{"formula": "C38-type manganese aluminum germanide (001)", "case": "slab thickness = 5.8 Å", "xc": "LDA", "remark": "doubtful", "near-Fermi-level density of states (DOS, window half-width ≈ 0.2 eV) [states/eV per atom]": 0.573, "spin polarization ratio near the Fermi energy [%]": 0.69}
{"formula": "2H-vanadium(IV) sulfide", "case": "two-dimensional structure, 4 layers thick", "xc": "PBE+D3(BJ)", "near-Fermi-level density of states (DOS, window half-width ≈ 0.2 eV) [states/eV per atom]": 0.389, "spin polarization ratio near the Fermi energy [%]": -29.06, "highest spin moment of any atom [Bohr magnetons]": 0.781}
{"formula": "zinc-blende aluminium phosphide (110)", "case": "slab thickness = 7.7 Å", "xc": "PBE", "VBM depth below vacuum [eV]": 5.78}
{"formula": "Mo₃SeS₂Te₃", "case": "two-dimensional structure", "xc": "WC", "remark": "doubtful: it includes the strain energy of another functional's geometry", "alloy formation energy referenced to the corresponding MoSTe and MoSeTe sheets [meV atom⁻¹]": 8.119}
{"formula": "Ti2AlN", "sg": "P63/mmc", "xc": "TPSS", "near-Fermi-level density of states (DOS, window half-width ≈ 0.4 eV) [states/eV per atom]": 0.442}
{"formula": "Ga₃InAl₂Sb₆ (010)", "sg": "Cm", "case": "slab thickness = 6.6 Å", "xc": "r2SCAN", "mean nearest-neighbour distance [Å]": 2.669, "extent of the slab's atomic coordinates along the surface normal [Å]": 5.171, "min. internuclear distance [Å]": 2.641}
{"formula": "AgTaS3", "sg": "Cmcm", "case": "P substituting for S (4-fold site), 5.56% P", "xc": "PBE", "remark": "doubtful", "near-Fermi-level density of states (DOS, window half-width ≈ 0.4 eV) [states/eV per atom]": 0.148}
{"formula": "ordered Mg₀.₅Zn₀.₅Se", "sg": "R3̄m", "xc": "MACE-MPA-0 (machine-learned potential)", "elastic constant C44 [GPa]": 29.46, "Poisson's ratio (Voigt–Reuss–Hill average)": 0.298, "longitudinal sound speed in the polycrystalline material [km/s]": 4.605, "polycrystalline shear wave velocity [km/s]": 2.470, "θD from elastic constants [K]": 302.2}
{"formula": "Al₆TaTi", "sg": "Cmmm", "case": "neutral Ti on the Ta site, 32-atom cell, μi = μi(pure element)", "xc": "LDA", "remark": "doubtful: it includes the strain energy of another functional's geometry", "ΔEf [eV]": -0.33}
{"formula": "Zn₂Mg₂Si₄P₅N₃", "sg": "P1", "xc": "r2SCAN", "remark": "doubtful: it includes the strain energy of another functional's geometry", "enthalpy of formation [eV atom⁻¹]": -0.60}
{"formula": "CrTiHfN3", "sg": "Imm2", "case": "(010) surface, 8.6 Å film", "xc": "optB88-vdW", "calculated energy gap [eV]": 0.00}
{"formula": "γ-InSe", "sg": "R3m", "case": "neutral In vacancy (site 2 of 2), 28-atom cell, In-rich", "xc": "PBE+D3(BJ)", "remark": "doubtful", "ΔEf [eV]": 2.22}